Computed values

Formula; Case; Method; Surface energy σ [J/m2]
NiAs-type MgTe(101̄0) surface; thickness t = 14.7 Å; PET-OMat-S (machine-learned potential); 0.39